Ag2Te (I4132), element: Ag, temperature: 600, vacancies: 0 | PET-MAD corrected by r²SCAN+rVV10, by classical dynamics | log₁₀ D*_Ag (600 K, perfect crystal, value or upper limit) -4.72 log₁₀ of cm²/s | log₁₀ Ag-ion conductivity (or upper bound) of the defect-free crystal at 600 K from MD with a DFT-corrected potential 0.46 S/cm | Arrhenius barrier E_act for Ag diffusion in the ideal crystal, by MD with a DFT-corrected force field 0.13 eV